Computed values

compound	symmetry	method	volume [Å³ per atom]
monoclinic Cd2PbSe2S	Cm	r2SCAN	30.7